We ran MACE-MPA-0 (machine-learned potential) on MoO4Zr (space group I4_1/amd, no. 141) and found that its mean atomic volume is 11.1 Å³/atom.